DFT results

Task: estimate the HISS result for the (100) face of Ge2Ni7Si in I4/mmm, No. 139 (5.4 Å thick film) (remark: doubtful: it includes the strain energy of another functional's geometry).
Answer: surface energy 1.69 J/m2

Task: estimate the r²SCAN-L result for the neutral Pt vacancy in GePtRh in F-43m, No. 216 (supercell size: 24 atoms).
Answer: density of states within about 0.4 eV of the Fermi level 0.406 states/eV per atom

Q: What does HISS give for hexagonal O3Y2 in P-3m1, No. 164?
A: The calculated band gap is 6.55 eV.
In experiments on O3Y2 (Ia-3), the band gap is 5.7 eV.

Q: What does r²SCAN give for the (001) surface of Ni6AuZn5 in P2/m (18.7 Å film) (remark: doubtful: the cell's symmetry or starting geometry may have kept it from a lower structure)?
A: The work function is 4.87 eV.

Q: What does HSE give for the (100) surface of Mn2Fe3Ni2 in C2/m (9.9 Å film) (remark: not the ground state; doubtful)?
A: The work function is 4.03 eV.

Q: What does GGA-PBEsol give for Mo substituting for Nb in NbPd3Zn2 in P4/mmm (1 in 4)?
A: The density of states within about 0.4 eV of the Fermi level is 0.420 states/eV per atom.

Q: What does r²SCAN give for Pb on the Ta site in Co2NbRu4Ta in Pmm2, No. 25 (on 1 of 4 sublattice sites)?
A: The lattice constant a is 3.801 Å, the lattice constant b is 3.831 Å, the lattice constant c is 7.577 Å, the mean distance from the doped site to its 12 nearest neighbours is 2.766 Å and the change in volume per atom is 1.186 %.

Task: estimate the r²SCAN result for Al2AsGaIn3Sb5 in P1, No. 1.
Answer: electron effective mass 0.05 m_e

Q: What does HSE give for the (11-20) face of Cd2S3Se2Zn3 in R3m, No. 160 (4.0 Å thick film)?
A: The mean distance to the nearest neighbour is 2.350 Å, the distance between the film's outermost nuclei is 2.807 Å and the shortest distance between two atoms is 2.256 Å.

Task: estimate the r²SCAN+rVV10 result for the (111) face of BRh6Ti2 in Fm-3m, No. 225 (13.5 Å thick film).
Answer: density of states within about 0.2 eV of the Fermi level 0.759 states/eV per atom

Q: What does TASK give for a neutral In interstitial in Ti3Au2In in P4/mmm (24-atom cell) (remark: doubtful)?
A: The net spin moment of the cell is 16.29 μB.

Task: estimate the r²SCAN result for Ba3SrV2O8 in Amm2.
Answer: formation energy -3.00 eV/atom

Q: What does r²SCAN give for AlGa2Sb3 in Cm, No. 8?
A: The lattice constant a is 18.92 Å, the lattice constant b is 4.355 Å, the lattice constant c is 8.709 Å and the β of the conventional cell is 103.3 °.

Task: estimate the PBEsol+DMFT result for CrPt5As in P4/mmm.
Answer: largest lasting moment of a d shell in the paramagnet 3.607 μB and largest instantaneous moment of a d shell 3.826 μB

Task: estimate the GGA-PBEsol result for SSeTlY in P6_3mc, No. 186.
Answer: electron effective mass 0.41 m_e

Q: What does DFT-LDA give for In on the Cd site (site 1 of 3) in ordered CdS0.6Se0.4 in C2, No. 5 (on 1 of 15 sublattice sites) (remark: doubtful: it includes the strain energy of another functional's geometry)?
A: The substitution energy is 0.71 eV.